First-principles data

| formula | system | theory | remark | result |
|---|---|---|---|---|
| interstitial O at the Σ5 (210)[001] symmetric tilt grain boundary in CsCl-type NiAl | one solute atom per 0.73 nm² | RPBE | not checked against measurements | lowest segregation energy relative to an interstitial site in bulk NiAl (negative = favored) -2.01 eV |
| interstitial B at the coincidence interface of NiAl(110) with O-terminated α-quartz SiO2(0001) | one solute atom per 1.74 nm², matched at 15:8 surface cells, rotated by 30°, SiO2 strained by 2.9% and 0.8% | GGA-PBEsol | not checked against measurements; an idealized interface, with no sites tried inside the SiO2; the partner has distorted | lowest segregation energy relative to an interstitial site in bulk NiAl (negative = favored) -2.94 eV |
| interstitial B at the coincidence interface of NiAl(110) with Si-terminated 3C-SiC(111) | areal solute density 1/1.16 nm⁻², commensurate 10:14 surface cells, θ = 10.9°, ε(SiC) = 1.4%, -0.6% | GGA-PBEsol | not checked against measurements; an idealized interface, with no sites tried inside the SiC | lowest segregation energy relative to an interstitial site in bulk NiAl (negative = favored) -2.88 eV |
| interstitial N at the coincidence interface of NiAl(110) with Ta-terminated WC-type TaN(0001) | solute at the most stable interstitial site, one per 1.51 nm², 13:20 coincidence cell, 16.1° rotation, TaN strained by 1.5% and -0.6% | r²SCAN | not checked against measurements; an idealized interface, with no sites tried inside the TaN | E_seg relative to a bulk NiAl interstitial site (negative = bound) -2.81 eV |
| interstitial H atom at the coincidence interface formed by the NiAl(110) and Ru(0001) surfaces | one solute atom per 0.93 nm², with Ru strained -0.2% and -2.2% to fit a 8:15 surface-cell match at 30° rotation | RPBE | not checked against measurements; an idealized interface, with no sites tried inside the Ru | lowest segregation energy relative to an interstitial site in bulk NiAl (negative = favored) -0.60 eV |
| interstitial N at the coincidence interface of NiAl(110) with bcc Ta(110) | one solute atom per 0.70 nm², with Ta strained 0.1% and 0.1% to fit a 2:3 surface-cell match at 0° rotation | RPBE | not checked against measurements; an idealized interface, with no sites tried inside the Ta | lowest segregation energy relative to an interstitial site in bulk NiAl (negative = favored) -3.88 eV |
| interstitial B at the coincidence interface of NiAl(110) with two sheets of graphene | one solute per 1.04 nm² of interface, 9:20 surface-cell match, rotation angle 30°, graphene under 0.8% and -1.2% in-plane strain | rev-vdW-DF2 | not checked against measurements; an idealized interface, with no sites tried inside the graphene | lowest segregation energy relative to an interstitial site in bulk NiAl (negative = favored) -2.04 eV |
| interstitial O at the metastable form of the coincidence interface of NiAl(110) with N-terminated wurtzite AlN(000-1) | one solute atom per 0.93 nm², matched at 8:11 surface cells, rotated by 12.4°, AlN strained by 3.7% and -2.7% | RPBE | not checked against measurements; an idealized interface, with no sites tried inside the AlN; the clean interface may be only metastable | lowest segregation energy relative to an interstitial site in bulk NiAl (negative = favored) -2.44 eV |